Calculated properties

- copper (Fm-3m), pair of substitutional Ti and F atoms on the Cu sublattice, 108-site supercell, 4.43 Å apart, on lattice sites 4.37 Å apart, sharing 1 host neighbour: RPBE on rescaled r²SCAN geometries (remark: the same calculation in r2SCAN missed its lab check on indium's pairs in Cu and Ag) E_bind (> 0 attractive, < 0 repulsive) 0.061 eV
- SiCl3OCH(CH2N(CH3)2)(CH3) on the Ni/Si-terminated (010) surface of NiSi (axes b < a < c): r²SCAN+rVV10//rev-vdW-DF2 (remark: the same calculation in rev-vdW-DF2 missed its lab check on binding energies; the surface itself rearranges) ΔG_ads (harmonic approximation, 200 °C, 10 Pa) -0.15 eV, ΔG_ads (harmonic approximation, 300 °C, 10 Pa) 0.15 eV, ΔG_ads (harmonic approximation, 400 °C, 10 Pa) 0.44 eV
- α-cristobalite SiO2(101) slab bearing 4.9 single silanols (≡Si-OH) per square nanometer of surface, band of the Si-O stretch of OH bonded to Si (mixed with the bend of OH bonded to Si; motion of the slab's own bonds; the higher in wavenumber of 2 such; one mode per cell) at the reacting site before the step O-SiMe3* + ZrCp(NMe2)3 → O-Zr(C5H5)(NMe2)2* + SiMe3(NMe2) (earlier: SiMe3(NMe2) binds at O-H and loses NMe2 as HNMe2), 1.6 nm² cell: DFT-PBEsol average length of the stretching bonds 1.643 Å
- Rh (Fm-3m), randomly placed Br atoms on Rh sites, 5.8 per 100 lattice sites, atoms at rest, averaged over directions: r²SCAN + Kubo-Greenwood on PBEsol geometries ρ0 23.3 μΩ-cm, ρ_res/c (c = defect concentration) 4.0 μΩ cm per % of sites
- gallium nitride, O–vacancy complex (ON–VN), net spin 0 μB at charge +2 and 1 μB at charge +1, in a metastable form at charge +2: DD-r²SCAN (remark: the pair isn't bound at some charges; such barriers missed their lab check, and real ones can be far lower) Marcus barrier for conduction-band electron capture by the +2 charge state 0.02 eV, ΔEb for hole capture, q = +1 (classical, from potential energy curves along the configuration coordinate) 1.24 eV, Marcus barrier for hole capture in charge state +1 1.13 eV
- reactant complex of the gas-phase oxidative addition Cu(hfac) + HI → CuH(hfac)I, singlet; hfac: hexafluoroacetylacetonate: r²SCAN-D4//ωB97X-D3(BJ) (remark: not checked against measurements) enthalpy relative to the separated reactants at 298 K -97.9 kJ/mol
- HZO (Pc), F–La complex (FO–LaHf), polar orthorhombic phase, Hf and Zr in alternate (001) planes, charge -1, spin 1/2, on the O site with 1 Hf and 2 Zr at a mean 2.11 Å, about C1 symmetry, nucleus: Zr with 7 O at 2.07 to 2.21 Å, 3.31 Å from the atom with the most spin: DD-PBE0 on HSE06 geometries (remark: hardly checked against measurements for such a metal; much of the isotropic part may be the PAW potential's error; the isotropic part is numerically unsure by about 3 MHz; the orbital term is left out, and may be large; the isotropic part lacks core polarization) a_iso(⁹¹Zr) 18.3 MHz
- antiparallel MgCl2/PtSe2 heterobilayer with AbC AcB stacking (MgCl2 on top), sites lettered from the bottom, anions in capitals, strained to a common lattice: r²SCAN+rVV10 (remark: not checked against measurements) VBM energy at 0.10 of the way from Γ to K, with the vacuum level above the slab set to zero -5.724 eV, fraction of the VBM probability density in layer 1 from the bottom 100 %, fraction of the VBM probability density in layer 2 from the bottom 0.00 %, CB minimum w.r.t. the vacuum above the top surface (k at 0.44 of Γ→M) -4.170 eV, layer-resolved CBM weight (layer 1, numbered bottom to top) 99 %, layer-resolved CBM weight (layer 2, numbered bottom to top) 1 %
- a-In–Ga–Zn–O with cation ratio In:Ga:Zn = 10:1:1, O atom (neighbours In at 2.11 Å (which has 5 O), In at 2.20 Å (5 O), In at 2.21 Å (5 O), In at 2.30 Å (4 O); 2.7 Å from the defect) at an O vacancy (charge 0; the missing O was bonded to 4 In; nearest metals In at 1.5 Å, In at 1.9 Å, In at 2.4 Å, In at 2.6 Å and In at 3.7 Å): r²SCAN with half a core hole (remark: such values missed their lab check; a learned potential made the glass; includes a lasting rearrangement of the glass) oxygen K-edge absorption threshold shift ΔE relative to the same atom in the absence of the defect -0.47 eV, shift in the center of gravity of the O K-edge absorption relative to the same atom without the defect -0.30 eV
- a-In–Ga–Zn–O with cation ratio In:Ga:Zn = 1:4:1, Ga atom (bonded to 5 O; 3.14 Å from the defect) at an O vacancy holding one H (charge -1; as H on metal; the missing O was bonded to 2 Ga and 1 Zn; nearest metals Ga at 1.3 Å, Ga at 1.7 Å, Zn at 2.1 Å, Ga at 3.0 Å and Ga at 3.5 Å): DFT-r2SCAN (remark: not checked against measurements; a learned potential made the glass; metals trap two of the electrons, and in HSE06 such forms are almost never as stable as charge +1; without the cell's charged background, about 0.2 eV higher per unit of positive charge; with the core hole its sign may differ) Ga 1s binding energy shift in the initial-state approximation, relative to the Ga mean in the pristine film 0.29 eV, initial-state gallium 1s core-electron binding energy minus that of the same atom without the defect 0.42 eV
- V at the coincidence interface of Mo(110) with Ti-terminated TiN(111), one solute atom per 0.98 nm², matched at 14:13 surface cells, rotated by 0.8°, TiN strained by 0.2% and -2.7%: DFT-PBEsol (remark: not checked against measurements; an idealized interface, with no sites tried inside the TiN) solute binding energy at the most stable site relative to a substitutional site in bulk Mo, negative if bound 0.06 eV
- reaction Nb(SiH3)F4(g) → Nb(SiH3)F3(g) + F(g): CCSD(T)//ωB97X-D3(BJ) (remark: not checked against measurements) bond dissociation energy at 0 K 5.28 eV
- Mg(C6H5O2)(H2O)4⁺ (aq), octahedral, singlet, ligand bound by 1 phenolic O and 1 phenolic OH, protonated at coordinated phenolic O; ligand, in any protonation state: catecholate: B3LYP-D4/C-PCM with 12 explicit outer waters mean Mg–O(phenolic) bond length 2.057 Å, mean bond length from Mg to the ligand's phenolic OH 2.109 Å, mean magnesium–oxygen distance for inner-sphere water ligands 2.106 Å, count of donated hydrogen bonds to outer-sphere water 9, number of hydrogen bonds donated to the solute by outer-shell water molecules 5
- CH3C* → CH2C* + H* on the Al-terminated Ni2Al3(10-11) surface: rev-vdW-DF2 (remark: this method missed its lab check) forward barrier Ea,fwd, referenced to the adsorbed reactant 1.29 eV
- dimolybdenum carbide (Pbcn), substitutional Cd impurity at the Mo site (CdMo), rich limits set by the pure elements or spontaneous vacancies, ignoring other compounds: PBEsol on r²SCAN geometries (remark: not checked against measurements) solution energy of Cd under Mo-rich conditions, relative to bulk Cd 2.89 eV, solution energy of Cd under C-rich conditions, relative to bulk Cd 2.59 eV
- tungsten on the hafnium site near the interface of a-HfO2 on a-SiO2, 0.3 Å into the amorphous HfO2 from interface 2, at a site bonded to 7 O, Fermi level at the VBM of amorphous HfO2, against bcc W and hcp Hf: HISS (remark: one site in one model; not converged with the cell's size; a hybrid's energy for a metal is a doubtful reference; not checked against measurements) E_form(q = +2) -0.25 eV, E_form(q = +1) 2.62 eV
- amorphous In-Ga-Zn oxide (In:Ga:Zn = 2:1:3), O atom (bonded to 2 In, 1 Ga and 1 Zn; 3.85 Å from the defect) at an O vacancy (charge +2; the missing O was bonded to 2 Ga and 1 Zn; nearest metals Ga at 1.4 Å, Zn at 2.2 Å, Ga at 2.5 Å, Zn at 2.7 Å and Zn at 2.8 Å): DFT-r2SCAN (remark: not checked against measurements; a learned potential made the glass; includes a lasting rearrangement of the glass; without the cell's charged background, about 0.2 eV higher per unit of positive charge; with the core hole its sign may differ) O 1s binding energy shift in the initial-state approximation, relative to the O mean in the pristine film 0.27 eV, initial-state oxygen 1s core-electron binding energy minus that of the same atom without the defect 0.25 eV
- reaction of H2O2 with Zr(OH)2F–OZr(OH)3 (model compound for ZrO2) in water that cleaves the Zr–O linkage but not the reagent's O–O bond, 3 further explicit waters, etchant at 1 mol/L, a path on which the metal first binds the new group: ωB97M-V/C-PCM//B3LYP-D4 (remark: this method missed its lab check; includes the metal's uptake of water; the metal may hold too few waters; forms with a further bridge, which can be much lower, were left out) Gibbs free energy of the reactant complex relative to the separated reactants at 25 °C -105.4 kJ/mol, Gibbs free energy of the first transition state (Zr-O bond formation) relative to the separated reactants at 25 °C -97.2 kJ/mol, relative free energy ΔG of IM1 at 25 °C (bond still intact, new ligand other than water at the metal centre, separated reactants taken as zero) -127.2 kJ/mol, ΔG of TS2 vs. separated reactants (H transfer, 25 °C) -114.9 kJ/mol, free energy of intermediate 3 with respect to the isolated reactants at 25 °C (bond not yet cleaved, metal bearing a new group other than water) -139.5 kJ/mol
- hydroxyl-terminated monoclinic HfO2 (-111) (terminal OH: 2.3 nm⁻², bridging OH: 2.3 nm⁻², H2O: 2.3 nm⁻²), surface Hf atom (bonded to 6 O, and to N of the adsorbate; 1.8 Å below the adsorbate-free surface's top heavy atom) beside the adsorbed product of the step O-H* + Ta(NMe2)5 → O-Ta(NMe2)4* + HNMe2, coverage 0.76 per nm²: r²SCAN ΔSCF on r²SCAN+rVV10 geometries (remark: its lab check passed, but had no case like this; the product may have lower forms; less sure for a transition metal in a compound) Hf 4f7/2 core-level shift with respect to the substrate line 0.17 eV, initial-state Hf 4f7/2 chemical shift referenced to the substrate signal 0.20 eV, Hf 4f7/2 final-state shift vs. the substrate line -0.03 eV
- 4H-silicon carbide, substitutional Ir impurity at the Si site (IrSi), 4H polytype, charge 0, spin 1/2, on the hexagonal site of Si, about Cs symmetry, nucleus: C with 4 Si at 1.88 to 1.89 Å, 4.76 Å from the atom with the most spin, mean of 2 alike: r²SCAN on HSE06 geometries Voronoi spin population of the atom 0.019 electrons
- short-circuited Mo(110)/ZrO2(001)/Mo(110) capacitor with a polar Pca2_1 film, 8 cation planes thick, bcc Mo strained to fit the film, abrupt single-domain model, polarization counted from cubic fluorite, with 1/2 O added and 1/2 H added for each outermost cation at its top interface, polarized toward the top interface: TASK on r²SCAN+rVV10 geometries (remark: not checked against measurements) normal component of the electric field within the film (negative if directed against the polarisation) -0.5 MV/cm
- reaction Cu(CF2C(O)CHC(CF3)O)(cod)* → Cu(CF2C(O)CHC(CF3)O)* + cod* on Al/Cu-terminated η2-CuAl(001) (axes b < c < a), cod: 1,5-cyclooctadiene: r²SCAN+rVV10//rev-vdW-DF2 (remark: the same calculation in rev-vdW-DF2 missed its lab check; only an estimate, as no saddle converged) forward barrier Ea,fwd, referenced to the adsorbed reactant 0.93 eV
- sublimation 1/2 Zn2(C17H32N3)2(Et)2(s) → ZnC19H37N3(g) (C17H32N3 has SMILES CCN(CC)C(=NC1CCCCC1)[N-]C1CCCCC1), molecular crystal, space group P-1: rev-vdW-DF2 (remark: this method missed its lab check on differences between like compounds; probably too high, as the crystal has no thermal expansion or disorder; a very soft mode may overstate the entropy and pressure) S_gas − S_solid at 298 K and 1 bar 308 J/(mol K)
- gas-phase ion-pair formation e⁻ + LaCl3(py) → LaCl2(py)⁺ (rearranged) + Cl⁻ + e⁻, py: pyridine: ωB97M-V//ωB97X-D3(BJ) (remark: not checked against measurements) thermochemical threshold Eth(0 K) 6.85 eV
- In2O3 (Ia-3) doped on In sites at an atomic ratio Ce/(Ce + In) = 6.25% (1.9×10²¹ cm⁻³), periodic array of neutral dopants, site beside 6 O, at the undoped r2SCAN lattice, site symmetry 2, no spin-orbit coupling: LAK on r²SCAN geometries (remark: not checked against measurements; another form is close in energy, and other methods may prefer it; dopant states pin the Fermi level, so the carrier count is an estimate) band velocity relative to the undoped band's (corrected for the array's band folding, conduction band, at the level that 0.5 electrons per dopant would reach) 0.95, spectral weight kept by the unfolded band (conduction band, at the level that 0.5 electrons per dopant would reach) 86 %, share of the band on Ce (conduction band, at the level that 0.5 electrons per dopant would reach) 5.8 %, share of the band on the replaced atom before doping (conduction band, at the level that 0.5 electrons per dopant would reach) 3.5 %
- fourth transition state in the aqueous cleavage of the Si-C bond of SiF3-CH2SiH3 (a cluster model of SiC or SiCO) by NH2O⁻, 3 further explicit waters, etchant at 1 mol/L, associative path; at this point: H transfer: B3LYP-D4/C-PCM length of the Si–C bond to the leaving group 1.933 Å, abs(ν_imag) 156 cm^-1
- Ga2O3 with an amorphous structure, H atom (neighbours Ga at 1.58 Å (which has 2 O); nearest O at 2.26 and 2.66 Å) at an O vacancy with one H 2.1 Å away (charge 0; as H on metal; the missing O was bonded to 2 Ga; the metals nearest to the vacant site are Ga at 1.2 Å, Ga at 2.2 Å, Ga at 3.2 Å, Ga at 3.5 Å and Ga at 3.5 Å): DFT-r2SCAN (remark: not checked against measurements; a learned potential made the glass; this form is never the stable one in HSE06) ¹H isotropic hyperfine coupling constant 311 MHz, weakest principal hyperfine coupling to the hydrogen-1 nucleus 307 MHz, intermediate-magnitude principal value of the ¹H hyperfine tensor 312 MHz, largest-magnitude eigenvalue of the ¹H hyperfine matrix 314 MHz
- bare Mo(110) surface, C atom (bonded to 2 H and 2 C; one of 2 alike) of intact adsorbed BuOH, coverage 0.89 per nm²: r²SCAN ΔSCF on r²SCAN+rVV10 geometries (remark: not checked against measurements) core-level C 1s binding-energy shift (relative to C bonded to 2 H and 2 C in gaseous BuOH, a mean over 2 such atoms, after adding the adsorbate-free surface's work function) -0.63 eV, initial-state part of the C 1s shift (relative to C bonded to 2 H and 2 C in gaseous BuOH, a mean over 2 such atoms, after adding the adsorbate-free surface's work function) 1.45 eV, final-state (screening) part of the C 1s shift (relative to C bonded to 2 H and 2 C in gaseous BuOH, a mean over 2 such atoms, after adding the adsorbate-free surface's work function) -2.08 eV
- (100)-oriented Si0.5Ge0.5 with a bare surface (tilted dimers, p(2×2) superstructure), surface Ge atom (bonded to 3 Si, and to Hf of the adsorbate; 0.3 Å below the adsorbate-free surface's top heavy atom) beside intact adsorbed Hf(NMe2)4, coverage 0.82 per nm²: r²SCAN+rVV10 (remark: one random arrangement of the alloy; a bond of the surface opens) minimum Ge–Si bond length 2.42 Å, longest Ge-Si bond distance 2.45 Å, interatomic distance of the Ge-Hf bond (substrate to adsorbate) 2.98 Å
- Si vacancy near the interface of a ZrO2/SiO2 stack on Si(001), 1.7 Å into the Si from interface 1, the upper (001) face of Si against SiO2, at a site bonded to 4 Si: DFT-r2SCAN (remark: one site in one model; a nearby site is lower; a lower state of another sort isn't counted; the defect moves or rebonds away from this site; includes a wider rearrangement of the stack; the same calculation in HSE06 missed its lab check) +1/0 CTL with respect to the VBM of Si 0.04 eV
- gaseous Ni(CO)2, name: dicarbonylnickel: G0W0@ωB97X-D3(BJ)//ωB97X-D3(BJ) (remark: not checked against measurements) ionisation energy of occupied level 1, counted from the highest, degenerate levels grouped 7.8 eV, ionisation energy of occupied level 2, counted from the highest, degenerate levels grouped 7.8 eV, ionisation energy of occupied level 3, counted from the highest, degenerate levels grouped 8.2 eV, ionisation energy of occupied level 4, counted from the highest, degenerate levels grouped 8.4 eV, ionisation energy of occupied level 5, counted from the highest, degenerate levels grouped 14.8 eV, ionisation energy of occupied level 6, counted from the highest, degenerate levels grouped 16.1 eV
- a-In–Ga–Zn–O with cation ratio In:Ga:Zn = 3:1:2, O atom (bonded to 3 In and 1 Zn; 3.70 Å from the defect) at interstitial H (charge -1; as a hydroxyl; nearest metals Ga at 2.6 Å, In at 2.7 Å, In at 2.7 Å, Zn at 2.8 Å and Zn at 2.8 Å): LAK on r²SCAN geometries (remark: such values missed their lab check; a learned potential made the glass; metals trap two of the electrons, and in HSE06 such forms are almost never as stable as charge +1; includes a lasting rearrangement of the glass) ¹⁷O quadrupolar coupling constant C_Q 2.56 MHz